First-principles data

Crystal & Space group & Case & Theory & Remark & Electron work function [eV] \\
\hline
intermetallic RuNiCuAl$_{2}$ & I4mm, no. 107 & (100) slab, 8.9 Å thick layer & MVS & - & 4.00 \\
TaSnS4 & C2/m & sheet, 3 layers & r2SCAN+D3(BJ) & doubtful & 5.76 \\
RhAl3 & P63/mmc & (0001) surface, 3.9 Å film & r2SCAN+rVV10 & - & 3.45 \\
Ti6ZnTe2 & P-62m & (10-10) surface, 18.3 Å film & r²SCAN & - & 3.65 \\